{"formula": "Hg3SSe2TeZn", "sg": "No. 6", "xc": "AM05", "volume [Å³ per atom]": 28.3}
{"formula": "magnesium tin oxide Mg3SnO4", "sg": "No. 12", "case": "keeping the Mg3ZnO4 lattice", "xc": "PBE", "average nearest-neighbour interatomic distance [Å]": 2.040, "average nearest-neighbor distance at the 6-coordinate Sn site [Å]": 2.331}
{"formula": "ordered Si0.5Sn0.5", "sg": "No. 160", "xc": "PBE", "remark": "doubtful: the gap is so narrow that the bands may be inverted", "electron effective mass [m_0]": 0.12}
{"formula": "barium zirconium titanium oxide Ba3ZrTi2O9", "sg": "No. 65", "case": "+3% axial strain along [100] at fixed cross-section", "xc": "PBE", "strain energy [meV/atom]": 10.07, "uniaxial stress σ (positive in tension) [GPa]": 7.983}